| compound | case | method | remark | oxygen-17 quadrupolar coupling C_Q [MHz] | quadrupolar asymmetry |
|---|---|---|---|---|---|
| amorphous oxide with a metal composition of In:Ga:Zn = 5:1:3 | O atom (bonded to 4 In; 2.67 Å from the defect) at interstitial H (charge +1; as a hydroxyl; nearest metals Zn at 2.6 Å, In at 2.6 Å, In at 2.7 Å, In at 2.7 Å and In at 2.8 Å) | DFT-r2SCAN | such values missed their lab check; a learned potential made the glass | -1.24 | 0.81 |